Calculated properties

crystal  space group  system  functional  remark  HSE06 trap depth of the deepest defect level, relative to the nearest band edge [eV]  Al donor level below the conduction band minimum (HSE06) [eV]
CdZn2F6  Pnma, No. 62  Al_Zn defect  a hydrogen-like model (on r2SCAN's band mass)  a hydrogen-like estimate  0.09  0.09